First-principles data

Ca2Rh in Fm-3m, cubic / r2SCAN / density of states within about 0.2 eV of the Fermi energy: 0.782 states/eV per atom / Fermi-surface average of vF: 3.992 10⁵ m/s / isotropic shear modulus μ (Hill approximation): 15.90 GPa / aggregate Young's modulus Y (VRH): 42.46 GPa / elastic stiffness constant C11: 95.71 GPa / elastic stiffness constant C12: 16.43 GPa
tetragonal molybdenum dioxide / PBEsol / net spin moment: 0.6 μB per atom
CdZn2SeTe2 in P3m1, trigonal / PBEsol / isotropic shear modulus μ (Hill approximation): 19.75 GPa / aggregate Young's modulus Y (VRH): 52.34 GPa / elastic stiffness constant C11: 78.06 GPa / elastic stiffness constant C12: 34.60 GPa / elastic stiffness constant C13: 33.02 GPa / elastic stiffness constant C33: 91.93 GPa
La4Ni3PtZn2 in Cm / AM05 / density of states within about 0.4 eV of the Fermi energy: 0.774 states/eV per atom